In-Ga-Zn oxide (amorphous, 2:1:2 metal atomic ratio), O atom (bonded to 2 In and 2 Zn at 1.91 to 2.22 Å), melt-quench model no. 3, without defects by HSE06 on r2SCAN geometries (remark: such values missed their lab check; a learned potential made the glass) -> electric quadrupole coupling constant C_Q of the O-17 nucleus 2.47 MHz
SiHF$_{3}$* → SiF$_{3}$* + H* on the Si-terminated NiSi$_{2}$(111) surface by harmonic transition-state theory on RPBE//rev-vdW-DF2 -> log10 of the forward rate coefficient in s⁻¹ at 200 °C 3.9, log10 of the forward rate coefficient in s⁻¹ at 300 °C 5.2, log10 of the forward rate coefficient in s⁻¹ at 400 °C 6.2, log10 of the reverse rate coefficient in s⁻¹ per surface site at 300 °C, for unit coverages of the reacting species 2.3, log10 of the reactive sticking probability at 300 °C -10.9
isolated neutral Ca–Os atom pair, lowest-energy electronic solution found, head-on encounter, energy as E$_{CM}$ by scalar-relativistic MP2 (remark: not checked against measurements; lacks spin-orbit coupling, which matters here; less sure, as one determinant describes the pair poorly) -> r$_{min}$(E = 1 eV) 1.837 Å
CH$_{3}$CH(CH$_{2}$)CH$_{3}$ adlayer on Al-terminated Al$_{3}$Ta(110), in-plane cell area 1.4 nm² by rev-vdW-DF2 (remark: not checked against measurements; at best metastable in rev-vdW-DF2; may be far too high, as forms that rebuild the surface were set aside) -> average formation energy per adsorbed species at 6.5 per square nanometre, relative to CH$_{4}$ and H$_{2}$ in the gas phase 3.23 eV